Simulation summary

[ωB97M-V//ωB97X-D3(BJ)] gaseous TeHEt, name: ethylhydridotellurium: Te 5p share of the extra electron's orbital in the fragmented anion = 98 %, root-mean-square radius of the extra electron's orbital in the fragmented anion = 1.7 Å